Calculated properties

* ZrO₂ (polar orthorhombic Pca2₁) doped with Sc on 12.5% of the cation sublattice and charge-balanced by vacancies on 3.12% of O sites, film orientation (111), biaxial strain 0%, alloy model: one Zr₂₈Sc₄O₆₂ SQS, domain state: single, tensor axes: 1 = long axis, 3 = P direction from the fluorite reference: DFT (r2SCAN) (remark: not checked against measurements; the polar phase is strongly distorted) stiffness tensor element c44 64 GPa, stiffness tensor element c55 53 GPa, stiffness tensor element c66 83 GPa
* monoclinic ZrO₂, substitutional technetium impurity at the zirconium site (Tc_Zr), charge -3, spin 1, about C1 symmetry, nucleus: O with 2 Zr at 2.02 to 2.04 Å and 1 Tc at 2.03 Å, 2.03 Å from the atom with the most spin: r2SCAN on HSE06 geometries (remark: this charge is never the stable one; the ground state is unsure) ¹⁷O C_Q -1.62 MHz, N↑ − N↓ in the atom's Voronoi cell 0.051 electrons